When the (001) surface plane of PdIn in #198 (d$_{slab}$ = 5.2 Å) is calculated with TM, the electron work function is 4.4 eV.